Calculated properties

| Crystal | Symmetry | System | Method | Remark | Result |
|---|---|---|---|---|---|
| TlHF2 | R-3m, no. 166 | - | r2SCAN | - | lowest q = 0 optical phonon frequency ν_opt (minus sign if imaginary) 76.87 1/cm |
| Ba3Lu2O6 | I4/mmm | - | MACE-MPA-0 (machine-learned potential) | without LO-TO splitting | highest phonon wavenumber at q = 0 (without LO–TO splitting) 537 1/cm |
| In4Bi | P-3m1, no. 164 | - | LDA | without LO-TO splitting | highest phonon wavenumber at q = 0 (without LO–TO splitting) 119 1/cm |
| ordered MoSSe0.5Te0.5 | - | atomically thin sheet, isotropic in-plane strain of +1.6% | r2SCAN | - | absorbed-to-incident intensity ratio I_abs/I0 at 589 nm (free-standing film) 7.874 %; absorbed-to-incident intensity ratio I_abs/I0 at 193 nm (free-standing film) 10.91 % |